crystal, symmetry, method, mean atomic volume [Å³/atom]
MgYRh2Sn2, C2/m, PET-OMat-S (machine-learned potential), 20.4